DFT results

formula  symmetry  system  method  ratio of coherences' conductivity κ_C to total lattice thermal conductivity at 300 K (Boltzmann equation, machine-learned force field) [%]  four-phonon scattering fraction for heat-carrying phonons at 300 K (BTE, MLIP) [%]  phonon mean free path at which the normalized cumulative κ_L reaches 0.5 (BTE with an MLFF, T = 300 K) [nm]  κ_lat (a axis, 300 K, MLIP-BTE) [W/mK]  lattice thermal conductivity κ_b at 300 K from BTE calculations with an ML potential [W/mK]  lattice thermal conductivity along [001] at 300 K obtained by solving the BTE with MLIP force constants [W/mK]  expt.
SnVBO₄  Pnma  temperature: 300  Boltzmann equation in PET-OMat, on a structure that the potential relaxed and DFT didn't  6.44  6.9  56.8  4.74  5.95  4.75  -
Y₃ScO₆  R3̄  temperature: 300  Boltzmann equation in PET-MAD, on a structure that the potential relaxed and DFT didn't  4.00  3.0  88.4  12.52  12.52  11.56  -
InPS  P2₁3  temperature: 300  Boltzmann equation in PET-MAD, on a structure that the potential relaxed and DFT didn't  8.00  16.0  34.9  1.92  1.92  1.92  -
LiBS₂ (lithium metathioborate)  I4̄2d  temperature: 300  Boltzmann equation in PET-MAD, on a structure that the potential relaxed and DFT didn't  2.56  7.5  58.2  13.68  13.68  12.46  -
ZnS  F-43m  temperature: 300  Boltzmann equation in PET-MAD, on a structure that the potential relaxed and DFT didn't  1.21  23.2  413.3  43.98  43.98  43.98  thermal conductivity 27 W/(m K) (m-ZnS grade), thermal conductivity 27.2 W/(m K) (298 K, multispectral-grade CVD)
Ca₂MgC₃O₉  Cc  temperature: 300  Boltzmann equation in PET-MAD, on a structure that the potential relaxed and DFT didn't  51.00  23.0  6.9  1.10  1.09  1.33  -
Be₄SiAs₂Se₃  I4̄m2  temperature: 300  Boltzmann equation in PET-MAD, on a structure that the potential relaxed and DFT didn't  0.20  9.4  143.4  84.00  84.00  51.24  -
ScSbO4  Cmmm  temperature: 300  Boltzmann equation in PET-MAD, on a structure that the potential relaxed and DFT didn't  0.66  4.2  61.6  19.50  30.30  50.54  -
Lu₆MoO₁₂  R3̄  temperature: 300  Boltzmann equation in PET-MAD, on a structure that the potential relaxed and DFT didn't  16.91  10.3  20.3  2.55  2.55  3.88  -
TiGe₃O₈  Cmmm  temperature: 300  Boltzmann equation in PET-MAD, on a structure that the potential relaxed and DFT didn't  2.21  3.2  45.9  21.18  22.30  32.84  -
CuAl₃SiAs₄Te  P1  temperature: 300  Boltzmann equation in PET-MAD, on a structure that the potential relaxed and DFT didn't  0.49  7.5  244.5  14.55  15.24  14.29  -
Cs₂W₆Br₃Cl₁₁  R3  temperature: 300  Boltzmann equation in PET-OMat, on a structure that the potential relaxed and DFT didn't  79.28  12.7  4.4  0.17  0.17  0.16  -
CsW3Br3Cl4  R3  temperature: 300  Boltzmann equation in PET-MAD, on a structure that the potential relaxed and DFT didn't  59.79  19.3  7.5  0.19  0.19  0.14  -
LiBeP  P4/nmm  temperature: 300  Boltzmann equation in PET-MAD, on a structure that the potential relaxed and DFT didn't  4.00  16.0  12.8  8.41  8.41  4.43  -
GeSi₅As₄  C2/m  temperature: 300  Boltzmann equation in PET-MAD, on a structure that the potential relaxed and DFT didn't  0.40  7.3  163.2  10.12  36.48  14.48  -
AlWO₄  C2/m  temperature: 300  Boltzmann equation in PET-MAD, on a structure that the potential relaxed and DFT didn't  1.48  2.7  63.0  25.14  41.34  23.39  -
Ga₄GeO₈  C2/m  temperature: 300  Boltzmann equation in PET-MAD, on a structure that the potential relaxed and DFT didn't  2.56  4.4  44.7  9.71  22.11  11.22  -
NaYMg4Se6  P-3m1  temperature: 300  Boltzmann equation in PET-MAD, on a structure that the potential relaxed and DFT didn't  2.00  13.0  29.4  7.88  7.88  2.49  -
MgZnO₂  R3̄m  temperature: 300  Boltzmann equation in PET-MAD, on a structure that the potential relaxed and DFT didn't  4.04  7.8  18.3  12.54  12.54  10.28  -
Mg4Sn3O10  P-1  temperature: 300  Boltzmann equation in PET-MAD, on a structure that the potential relaxed and DFT didn't  9.00  2.7  40.8  7.77  7.22  6.69  -
CsNaV₂Si₄O₁₂  C2/m  temperature: 300  Boltzmann equation in PET-OMat, on a structure that the potential relaxed and DFT didn't  4.78  4.6  19.6  15.55  14.92  1.62  -
ZnBeS₂  P4̄m2  temperature: 300  Boltzmann equation in PET-MAD, on a structure that the potential relaxed and DFT didn't  0.20  6.7  146.8  34.69  34.69  21.93  -
BeAl₂O₄ (beryllium aluminate)  Pnma  temperature: 300  Boltzmann equation in PET-MAD, on a structure that the potential relaxed and DFT didn't  2.72  3.8  40.7  18.80  28.47  30.62  thermal conductivity 0.23 W/(cm K) (olivine, single crystal), thermal conductivity 23 W/(m K) (single crystal, undoped)
Cs₃AlBi₂  P2₁/c  temperature: 300  Boltzmann equation in PET-MAD, on a structure that the potential relaxed and DFT didn't  40.24  13.9  5.7  0.21  0.19  0.19  -